indium gallium fluoride (InGaF6) (space group R-3, No. 148) by DFT-r2SCAN (remark: doubtful) -> directional harmonic mean hole mass ⟨1/mh*⟩⁻¹ 3.190 mₑ
BaHCl2 (space group P2/m, No. 10) by DFT-r2SCAN -> average Cl nearest-neighbor distance 2.938 Å